{"formula": "TaFe4Ir", "sg": "F-43m, cubic", "xc": "r²SCAN", "formation energy from the elements [eV per atom]": -0.2}
{"formula": "V8O", "sg": "P42/mnm, tetragonal", "xc": "r²SCAN", "formation energy from the elements [eV per atom]": -0.5}
{"formula": "Zr8O3N2", "sg": "R-3m, rhombohedral", "xc": "r²SCAN", "formation energy from the elements [eV per atom]": -1.8}
{"formula": "LaMg4Rh2", "sg": "P42/mnm, tetragonal", "xc": "r²SCAN", "formation energy from the elements [eV per atom]": -0.5}
{"formula": "La2Au", "sg": "Pnma, orthorhombic", "xc": "r²SCAN", "formation energy from the elements [eV per atom]": -0.6}
{"formula": "Mg2Ti3O8", "sg": "P63mc, hexagonal", "xc": "r²SCAN", "formation energy from the elements [eV per atom]": -3.2}
{"formula": "BaMnO2I", "sg": "Cmcm, orthorhombic", "xc": "r2SCAN+U", "formation energy from the elements [eV per atom]": -2.3}
{"formula": "Y3Au3Sb4", "sg": "I-43d, cubic", "xc": "HSE", "formation energy from the elements [eV per atom]": -0.9}
{"formula": "tetragonal indium sulphide", "measured": "formation enthalpy -355.6 kJ/mol (298 K)", "xc": "r²SCAN", "formation energy from the elements [eV per atom]": -0.8}
{"formula": "CaIn5O8", "sg": "F-43m", "xc": "r²SCAN", "formation energy from the elements [eV per atom]": -2.0}
{"formula": "Zn3Al2Se6", "sg": "R3, rhombohedral", "xc": "r2SCAN+rVV10", "formation energy from the elements [eV per atom]": -0.9}
{"formula": "AgMgGaTe3", "sg": "Cm, monoclinic", "xc": "r2SCAN+rVV10", "formation energy from the elements [eV per atom]": -0.5}
{"formula": "Cu3Mg2O5", "sg": "Cmmm", "xc": "r2SCAN+U", "formation energy from the elements [eV per atom]": -1.4}
{"formula": "C6H5ON2Cl", "sg": "P21/c, monoclinic", "xc": "HSE06+D3", "formation energy from the elements [eV per atom]": -0.2}
{"formula": "CuGa5Se4S4", "sg": "P-42m, tetragonal", "xc": "r2SCAN+rVV10", "formation energy from the elements [eV per atom]": -0.7}
{"formula": "YMoO3", "sg": "Pnma, orthorhombic", "xc": "r2SCAN+U", "formation energy from the elements [eV per atom]": -3.0}
{"formula": "ScMoB4", "sg": "P6/mmm", "xc": "r²SCAN", "formation energy from the elements [eV per atom]": -0.7}
{"formula": "BaAg4Te3", "sg": "Cmcm, orthorhombic", "xc": "r2SCAN+rVV10", "formation energy from the elements [eV per atom]": -0.6}
{"formula": "BaTb2Te4", "sg": "Pnma, orthorhombic", "xc": "r²SCAN", "formation energy from the elements [eV per atom]": -1.9}
{"formula": "CdP4O11", "sg": "P-1, triclinic", "xc": "r2SCAN+rVV10", "formation energy from the elements [eV per atom]": -2.2}
{"formula": "CdAl10O16", "sg": "R3m, rhombohedral", "xc": "r²SCAN", "formation energy from the elements [eV per atom]": -3.1}
{"formula": "YCu2", "sg": "Imma, orthorhombic", "xc": "r²SCAN", "formation energy from the elements [eV per atom]": -0.2}
{"formula": "Y2V3O9", "sg": "P21, monoclinic", "xc": "r2SCAN+U", "formation energy from the elements [eV per atom]": -3.0}
{"formula": "Sc3RuSi3", "sg": "Pnma, orthorhombic", "xc": "r²SCAN", "formation energy from the elements [eV per atom]": -0.9}